ordered ScNbSn<sub>0.5</sub>Ge<sub>0.5</sub> in Imma, no. 74 by PET-OMAD-S (machine-learned potential) (remark: doubtful: the cell and its end members may not have kept one structure) → mixing enthalpy with respect to P4/nmm ScNbGe and P4/nmm ScNbSn 22.38 meV/atom